DFT results

compound, space group, method, enthalpy of formation [eV/atom], observed
Ca₆In₂N, Fm3̄m, r2SCAN meta-GGA, -0.65, -
AgZn3Al2, Pmc21, r2SCAN meta-GGA, 0.04, -
GaOSc₃, Cmcm, r2SCAN meta-GGA, -1.65, -
BiSe₂Sn₄Te, P2/m, r2SCAN+rVV10, -0.21, -
AuCuSSe₃, P2₁/m, r2SCAN meta-GGA, -0.11, -
cubic O₄Ru, -, r2SCAN+rVV10, -0.69, "O4Ru (phase not stated): formation enthalpy = -239.3 kJ/mol, or -0.496 eV/atom"
B₂Rh₅, C2/c, r2SCAN meta-GGA, -0.23, -
In₂SnY₅, I4/mcm, r2SCAN meta-GGA, -0.62, -
LaPd2Ge3, I4/mmm, r2SCAN meta-GGA, -0.69, -
FrCuS, Cmcm, r2SCAN+rVV10, -0.85, -
Ni₅Rh₄, I4/mmm, r2SCAN meta-GGA, 0.03, -
Rb₃Te₁₁Ti₃, P2₁/c, r2SCAN+rVV10, -0.84, -
O₉V₃Y₂, P2₁, r2SCAN+U, -3.00, -
Ag₃Ga₁₁, Cm, r2SCAN meta-GGA, 0.09, -
BaGa₉Mn₂, P6/mmm, r2SCAN meta-GGA, -0.22, -
CrPd9Ga2, P4/mmm, r2SCAN meta-GGA, -0.36, -
ScRu5Al4, P4/mmm, r2SCAN meta-GGA, -0.65, -
Bi₂InPd₅, I4/mmm, r2SCAN meta-GGA, -0.29, -
BPdPt₂, Imma, r2SCAN meta-GGA, -0.21, -
C₅H₁₂AlN, P2₁/c, r2SCAN+rVV10, -0.17, -
CaSi₂Sr₂, Immm, r2SCAN meta-GGA, -0.45, -
As₃Fe₄O₂₁, Cmm2, r2SCAN+U, -1.04, -
AlCaInS₄, Cmcm, r2SCAN meta-GGA, -1.41, -
Hf₂MgN₆Sc₃, C2/m, r2SCAN meta-GGA, -2.00, -